DFT results

| formula | space group | system | method | remark | result |
|---|---|---|---|---|---|
| HfZrO4 | Pc | Al on Hf's site next to Sr on Hf's site, polar orthorhombic phase, Hf and Zr in alternate (001) planes, charge -3, atom: Al with 5 O at 1.82 to 2.18 Å, part of the defect | DFT (r2SCAN) | - | ground-state Bader charge of Al 2.50 e |
| zinc-blende AlAs | F-43m | C on As's site next to a vacancy of As, charge 0 | DFT (r2SCAN) | - | Al Bader charge (one atom, 4.1 Å from the defect center) 1.42 e; mean QTAIM charge q(As) of 5 atoms 5.2 Å from the centre of the defect -1.98 e; Al Bader charge (one atom, 5.8 Å from the defect center) 1.99 e; As Bader charge (one atom, 5.9 Å from the defect center) -1.99 e |
| bare AlN(10-10) | - | surface Al atom (bonded to 3 N, and to C of the adsorbate; level with the adsorbate-free surface's top heavy atom) beside reacted AlEt3 (split into C4H10Al (on Al and N) and C2H5 (on Al)), coverage 1.08 per nm² | r2SCAN on r2SCAN+rVV10 geometries | other products may be lower | ground-state Bader charge of Al 2.40 e; Q_Bader of Al (final state, incl. core-hole charge) 2.62 e |
| low-cristobalite SiO2(101) covered with OCH3 at an areal density of 4.9 nm⁻² | - | Al atom (in CH3AlCl; bonded to C and Cl, and to 2 O of the surface) of reacted AlMe2Cl (split into CH3AlCl (on O) and C2H6 (with CH3 from the slab, with no bond to the surface)), surface coverage 0.61 nm⁻² | r2SCAN on r2SCAN+rVV10 geometries | other products may be lower | ground-state Bader charge of Al 2.40 e; Q_Bader of Al (final state, incl. core-hole charge) 2.66 e; Bader electrons gained by the adsorbate upon core-hole creation (overestimates the charge transfer) 0.22 |
| additional aluminum atom in the amorphous GeSe matrix | - | q = +1, mean over supercells | DFT (r2SCAN) | a learned potential made the glass | Al Bader charge, initial configuration of migration 2.19 e; initial-state total magnetic moment for migration 0.0 Bohr magnetons; distance from Al to its nearest atom at the start of migration 2.34 angstrom; elastic strain energy of the glass network at the start of migration 2.04 eV |
| rhombohedral lanthanum aluminum oxide | R-3c | Mg_Al-H_i pair, charge -2, atom: Al with 6 O at 1.83 to 1.93 Å, 2.8 Å from the defect | DFT (r2SCAN) | - | ground-state Bader charge of Al 2.51 e; change in Al Bader charge relative to the perfect crystal -0.01 e |
| alpha-Al2O3 | R-3c | Cl on O's site next to F on O's site, charge -2, atom: Al with 1 F at 1.78 Å, 2 O at 1.94 to 2.07 Å, 1 Al at 2.31 Å and 1 Cl at 2.48 Å, part of the defect | DFT (r2SCAN) | leaves out electrons in basins with no nucleus | ground-state Bader charge of Al 2.11 e; change in Al Bader charge relative to the perfect crystal -0.40 e |
| pristine aluminum (111) substrate | - | surface Al atom (bonded to 6 Al, and to Cl of the adsorbate; 0.4 Å above the adsorbate-free surface's top heavy atom) beside reacted Si2Cl6 (split into Cl5Si2 (on Al) and Cl (on Al)), surface coverage 0.91 nm⁻² | r2SCAN on r2SCAN+rVV10 geometries | other products may be lower | ground-state Bader charge of Al 0.78 e; Q_Bader of Al (final state, incl. core-hole charge) -0.45 e |